Computed values

| Compound | Symmetry | Case | Functional | Remark | α_SOC(589 nm) [per μm] |
|---|---|---|---|---|---|
| ordered ZnSiSb0.5As1.5 | #5 | gap: G0W0, wavelength: 589, thickness: 500 | r2SCAN with spin-orbit coupling, by independent particles and with the shift to G0W0's gap | rough | 2.03 |